Computed values

[r2SCAN with HSE06 band edges] petedunnite (CaZnSi2O6), Zn vacancy, in the growth that favours it most (remark: further charges may be stable): E_form at the VBM (q = +1) = 4.29 eV, E_form at the VBM (q = 0) = 5.30 eV, E_form at the VBM (q = -1) = 6.14 eV, E_form at the VBM (q = -2) = 7.99 eV
[r2SCAN with HSE06 band edges] SrMgB2O5 in P21/c, #14, antisite Sr on the Mg sublattice, in the growth that favours it most (remark: further charges may be stable): E_form at the VBM (q = 0) = 1.99 eV, E_form at the VBM (q = -1) = 8.12 eV, E_form at the VBM (q = -2) = 14.14 eV